Simulation summary

With SOGGA, we obtain for the (110) surface plane of NbW (Amm2) (7.8 Å film) (remark: doubtful: it includes the strain energy of another functional's geometry) a surface energy of 3.47 J/m2.
Calculations on GeNiV (P2_1/m) with MACE-MPA-0 (machine-learned potential) yield a formation energy of -0.29 eV/atom.
With DFT (r2SCAN), we obtain for Au6NbNi (P4/mmm) a lattice constant a of 4.089 Å, a lattice constant c of 8.031 Å, a density of 16.49 g/cm³, a mean distance to the nearest neighbour of 2.843 Å and a mean distance from Ni to its 12 nearest neighbours of 2.848 Å.
Calculations on a sheet of Hf2S6V (R-3) (1 layer) with r2SCAN+D3(BJ) yield a formation energy of -1.48 eV/atom.
With hybrid DFT (HSE06), we obtain for a (10-10) film of Ni2RhSc3Sn3 (about 13 Å thick (on the ordered crystal's own axes), with Ti for the outermost Sc) a density of states within about 0.2 eV of the Fermi level of 0.246 states/eV per atom, a spin polarisation near the Fermi level of 23.79 % and a largest spin moment on one atom of 0.992 μB.
With WC, we obtain for S replacing F (SF) in F6GaK2Tl (R-3) (1 in 18) a net spin moment of the cell of 1 μB and a largest spin moment on one atom of 0.589 μB.
With rMS-RPBEl, we obtain for Ag4AuSnBiSb (I212121) (remark: doubtful: it includes the strain energy of another functional's geometry) a formation energy of 0.04 eV/atom.
With DFT (PBEsol), we obtain for UNi2 (P63/mmc) (remark: doubtful) a density of states within about 0.4 eV of the Fermi level of 1.783 states/eV per atom.
With DFT (r2SCAN), we obtain for AgGdSi (P-62m) a transverse speed of sound in a polycrystal of 2.621 km/s and an elastic Debye temperature of 316.9 K.
Calculations on Ni3Tl2Y (Cmmm) with DFT (r2SCAN) yield a volume of 17.9 Å³/atom.
With hybrid DFT (HSE06), we obtain for a (010) film of Pt2W (about 8 Å thick, with Au for the outermost Pt) a calculated band gap of 0.00 eV.
With WC, we obtain for FePdSb4 (P2_1/c) a calculated band gap of 0.00 eV.